First-principles data

crystal  space group  system  theory  remark  result
short-circuited Mo(110)/Hf0.5Zr0.5O2(001)/Mo(110) capacitor with a polar Pca2_1 film  -  8-cation-plane ordered-alloy film, bcc Mo electrodes strained to the film's in-plane lattice, abrupt monodomain model, P referenced to cubic fluorite, top electrode's interfacial plane replaced by W  TASK on r2SCAN+rVV10 geometries  not checked against measurements; such voltages were far off in lab checks, mostly with the wrong sign  internal bias voltage at zero displacement field (top minus bottom electron barrier height) 0.19 V
Ru  P63/mmc  Al-F pair (Al on Ru's site and F off-centre on a vacant Ru site), 96-site supercell, 1.86 Å apart, on lattice sites 2.65 Å apart, sharing 2 host neighbours, F beside 2 Ru  DFT-r2SCAN  -  relaxation volume change ΔV_rel on pairing 0.0 Å3; largest shift in position of any host atom 0.08 Å; net Bader charge of aluminum 2.06 e; minimum Al-Ru distance 2.62 Å; off-center displacement of Al 0.10 Å; net Bader charge of fluorine -0.82 e
a shorted capacitor of wurtzite Al0.86B0.14N (0001) between Rh(111) electrodes  -  8 cation planes thick, ordered alloy with zigzag chains of the rarer cation, fcc Rh strained to fit the film, abrupt single-domain model  TASK on r2SCAN+rVV10 geometries  not checked against measurements  out-of-plane internal field E_int in the film (positive if parallel to the polarization) -5.8 MV/cm
In-Ga-Zn oxide (amorphous, 1:2:1 metal atomic ratio)  -  O atom (neighbours Ga at 1.86 Å (which has 4 O), Ga at 1.88 Å (4 O), Zn at 1.90 Å (3 O); 2.85 Å from the defect) at an O vacancy (charge +2; the missing O was bonded to 1 In, 1 Ga and 2 Zn; nearest metals Ga at 2.5 Å, In at 2.6 Å, Zn at 2.6 Å, Zn at 3.4 Å and Ga at 3.5 Å)  LAK on r2SCAN geometries  such values missed their lab check; a learned potential made the glass  nuclear quadrupole coupling constant C_Q of ¹⁷O 6.24 MHz; asymmetry parameter η of the electric field gradient tensor 0.30
GeS2 glass  -  reaction S-S + CH3OH → S-OCH3 + H-S of one molecule with one S-S bond, one 2.06 Å S–S bond picked for a low transition state, attacked S bonded to 1 S and 1 Ge, leaving S bonded to 1 S and 1 Ge at 100° to the bond  PBE0-D3(BJ) on r2SCAN+rVV10 geometries  a learned potential made the glass  calculated HOMO–LUMO gap at Γ of the initial molecule-free cell 2.79 eV; calculated zone-center band gap of the supercell with the intact molecule next to the reaction site 2.80 eV; calculated Eg(Γ) of the product cell 2.86 eV
a C vacancy with added H near the interface of SiO2 on the polar faces of 4H-SiC  -  3.8 Å into the 4H-SiC from interface 1, the Si face, (0001), of 4H-SiC against SiO2  DFT-HSE06  one site in one model; not checked against measurements  E_bind(H) w.r.t. H_i 7.0 Å into 4H-SiC, positive if bound, EF at VBM(4H-SiC) 0.87 eV; binding energy (bound if positive) versus interstitial H at a depth of 7.0 Å in 4H-SiC, Fermi energy at mid-gap of 4H-SiC 2.62 eV
C-type yttrium sesquioxide  -  titanium substituting for yttrium (Ti_Y), Y sublattice position coordinated by 6 O atoms, mean separation 2.28 Å, total spin magnetization 1 μB (charge state 0), 2 μB (charge state -1)  DFT-HSE06  such barriers missed their lab check, and real ones can be far lower  height of the crossing point above the initial-state minimum in the configuration coordinate diagram, electron capture at q = 0 0.13 eV
OH⁻-mediated Ge–Si bond scission in the SiGe model cluster Ge(SiH3)(OH)2-SiH3 in water  -  1 additional explicit water molecule(s), etchant 1 mol/L, associative pathway  LC-ωPBE-D3(BJ)/SMD//B3LYP-D4  this method missed its lab check; with so few waters the separated reactants lie too high, so the etchant seems too reactive  Gibbs free energy of the reactant complex relative to the separated reactants at 25 °C -8.3 kJ/mol; first transition-state free energy with respect to infinitely separated reactants (germanium–oxygen bond formation and hydrogen transfer, 25 °C) 14.7 kJ/mol; free-energy difference at 25 °C (first intermediate, an adduct, minus separated reactants) 9.0 kJ/mol; relative free energy of TS2 at 25 °C (Ge-Si cleavage, separated reactants taken as zero) 64.1 kJ/mol; Gibbs free energy of the second intermediate (bond cleaved, new group on the central atom) relative to the separated reactants at 25 °C 53.9 kJ/mol; ΔG(TS3, H transfer) vs. separated reactants at 25 °C 60.4 kJ/mol
one Cs atom on free-standing monolayer 1T-HfSe2 with one Se vacancy in the upper face  -  -  HSE06+rVV10 on r2SCAN+rVV10 geometries  not checked against measurements; may not be converged  Ea for penetration of the sheet from above, from the landing site 5.56 eV; activation energy for passing through the sheet from below, starting from the landing site 5.52 eV
gaseous Ta(PH2)Cl4  -  -  ωB97X-D3(BJ)  -  permanent dipole moment 0.89 D
Al-terminated Al3Ti(110) with one Al atom in the surface plane replaced by Sc  -  -  r2SCAN+rVV10 on rescaled rev-vdW-DF2 geometries  the same calculation in rev-vdW-DF2 missed its lab check on pure metals  substitution energy of Sc for Al relative to bulk Sc and bulk Al 0.41 eV; seg. energy (ref. like site at depth 5.4 Å, negative favors this site) -0.76 eV
hydroxylated α-Al2O3(0001) with a bridging OH density of 15.3 nm⁻²  -  loss peak (mostly the umbrella of CH3 bonded to Si) in the infrared difference spectrum (after less before, reacting groups only, field normal to the surface, 20 cm-1 line width) of the step O-SiMe3* + TiCl4 → O-TiCl3* + SiMe3Cl (earlier: SiMe3(NMe2) binds at O-H and loses NMe2 as HNMe2), 1.4 nm² supercell  r2SCAN+rVV10  such values missed their lab check in r2SCAN+rVV10; the product may have lower forms  band position (harmonic approximation) 1257 1/cm
β-trisilicon tetranitride  -  germanium substituting for silicon neighboring silicon on the nitrogen site (Ge_Si–Si_N), charge +2, Cs symmetry, local vibrational mode: the highest of 3, mainly a stretch of N-Si  DFT-r2SCAN  may lie within the host's longitudinal optical band  harmonic wavenumber ν̃ 1139 1/cm; harmonic vibrational frequency with silicon-30 substituted for the defect's silicon-28 atom 1134 1/cm
magnesium monoxide (MgO)  -  scandium substituting for magnesium neighboring a missing oxygen atom (Sc_Mg–V_O), charge +1, atom: O with 1 Sc at 2.10 Å and 5 Mg at 2.13 to 2.14 Å, 2.1 Å from the defect  DFT-r2SCAN  -  QTAIM atomic charge of O in the ground state -1.61 e; Δq_Bader(O) relative to the pristine bulk 0.06 e
α-cristobalite SiO2(101) slab bearing 4.9 single silanols (≡Si-OH) per square nanometer of surface  -  band of the O-H stretch of weakly hydrogen-bonded OH bonded to Si (the 2nd highest in wavenumber of 3 such; one mode per cell) at the reacting site after the step Hf-O-H* + ZrCl4 → Hf-O-ZrCl3* + HCl (earlier: HfCl4 binds at O-H and loses Cl as HCl, then H2O replaces the grafted group's Cl with OH, releasing HCl (three times)), 1.6 nm² supercell  rev-vdW-DF2  not checked against measurements; the product may have lower forms  IR intensity per cell from the dynamic dipole normal to the surface 180 km/mol
elemental silicon (Si)  -  substitutional aluminum neighboring the carbon interstitial (Al_Si–C_i), μ_tot(q = +1) = 0 μB, μ_tot(q = 0) = 1 μB, q = 0 in a metastable atomic configuration  HISS  it has rearranged away from the named sites; the same atoms are lower as another defect; such values missed their lab check  Eem for electron capture at q = +1 (vertical, if radiative) 0.58 eV; vertical absorption energy for exciting an electron from the defect at charge 0 to the conduction band 0.70 eV; vertical emission energy for radiative capture of a hole by the defect in charge state 0 0.72 eV; Franck-Condon photoionization energy for hole release from charge +1 0.84 eV